Simulation summary

- Rb2Na2SeTe [No. 99]: DSH theoretical min. direct gap 3.600 eV